Rb2SnHg2Te4 (space group C2/m)
functional: r2SCAN
mean distance from the Hg site to its 4 nearest neighbours: 2.911 Å

monoclinic MgHg3SeSTe2 (space group Pm, #6)
functional: r2SCAN
mean distance from the Hg site to its 4 nearest neighbours: 2.737 Å

Mg$_2$ZnHg$_3$Se$_3$Te$_3$ (space group Cm)
functional: HSE06
mean distance from the Hg site to its 4 nearest neighbours: 2.754 Å

AgHgAlTe3 (space group Cm)
functional: HSE06
mean distance from the Hg site to its 4 nearest neighbours: 2.836 Å

AgHgInSe3 (space group Cm)
functional: r2SCAN
mean distance from the Hg site to its 4 nearest neighbours: 2.684 Å